First-principles data

1. Ru5Rh4Pt [Pm], neutral O interstitial, 40-atom cell, from the pure elements: r²SCAN defect formation energy 1.60 eV
2. BiAsSe3, neutral Se vacancy (V_Se) (next to 3 As) in a sheet, 45-atom cell, from the pure elements: MACE-MPA-0 (machine-learned potential) defect formation energy 0.57 eV
3. NaLa2IrO6 [P21/c], neutral O vacancy (site 3 of 3), 40-atom cell, from the pure elements: vdW-DF2 (remark: doubtful: it includes the strain energy of another functional's geometry) defect formation energy 3.91 eV
4. trigonal TaNb4VC3 [P3m1], neutral Ta on the vanadium site (Ta_V), 36-atom cell, from the pure elements: PBEsol defect formation energy -0.37 eV
5. tetragonal La2MnAuN [P4/mmm], neutral La vacancy (V_La), 30-atom cell, from the pure elements: r²SCAN defect formation energy 2.76 eV
6. Ga2AlN3 [P31m], neutral Ga vacancy (site 2 of 2), 36-atom cell, from the pure elements: HSE06 (remark: doubtful: it includes the strain energy of another functional's geometry) defect formation energy 7.80 eV
7. MoCo2Ni [I4/mmm], neutral Mo-on-Ni antisite, 32-atom cell, from the pure elements: SevenNet-0 (machine-learned potential) (remark: doubtful: the cells may differ in a second way, such as a distortion that only some of them made, so their differences needn't come from the stated change) defect formation energy 0.56 eV
8. CdHg3S2Te2 [R3m], neutral Cd vacancy, 32-atom cell, from the pure elements: HSE06 (remark: doubtful: it includes the strain energy of another functional's geometry) defect formation energy 2.57 eV